formula  system  theory  remark  W 4f7/2 binding energy (referenced to the Fermi level, calibrated to one measured line) [eV]  W 4f7/2 core-level shift with respect to the substrate line [eV]
bare (110)-oriented tungsten surface  surface W atom (bonded to H and 10 W, and to C and Al of the adsorbate; 0.1 Å above the adsorbate-free surface's top heavy atom) beside reacted AlEt3 (split into C2H5Al (on W) and 2 × C2H5 (on W)), adsorbate coverage of 0.88 per nm²  RPBE ΔSCF on r2SCAN+rVV10 geometries  its lab check passed, but had no case like this; other products may be lower  31.34  -0.05